bond-breaking step CCHCHCHC(C)CHC* → CCHC(C)CHCHCC* + hydrogen adatom on ruthenium (0001) with a preadsorbed CN density of 2.0 nm⁻², 1.02 nm² cell
functional: harmonic transition-state theory on rev-vdW-DF2
remark: this method missed its lab check on clean surfaces' barriers
log10(k$_1$/s⁻¹), forward step, T = 200 °C: -0.8
log10(k$_1$/s⁻¹), forward step, T = 300 °C: 1.8
log10(k$_1$/s⁻¹), forward step, T = 400 °C: 3.5
log10 of the backward rate constant in site⁻¹ s⁻¹ at 300 °C and unit coverages: 4.0

step with initial state cyclo[CCCH(O)CCHCH]* and final state CCHCHCCCHO* on Mo (111)
functional: harmonic transition-state theory on rev-vdW-DF2
remark: this method missed its lab check on barriers
log10(k$_1$/s⁻¹), forward step, T = 200 °C: 11.4
log10(k$_1$/s⁻¹), forward step, T = 300 °C: 11.7
log10(k$_1$/s⁻¹), forward step, T = 400 °C: 11.9
log10(k_−1/s⁻¹), reverse step, T = 300 °C: -0.5